Simulation summary

HSE06 hybrid DFT gives a substitutional Ge impurity at the Zr site (Ge_Zr) in monoclinic zirconia (space group P21/c) (charge -1, spin 1/2, about C1 symmetry, nucleus: Zr with 7 O at 2.04 to 2.28 Å, 3.65 Å from the atom with the most spin) (remark: this charge is never the stable one; the isotropic part is numerically unsure by about 3 MHz; the isotropic part lacks core polarization) a smallest-magnitude principal value of the ⁹¹Zr hyperfine tensor of -5.25 MHz, a ⁹¹Zr principal hyperfine coupling constant of intermediate magnitude of -5.87 MHz and an A(⁹¹Zr) principal value (largest in magnitude) of -9.86 MHz.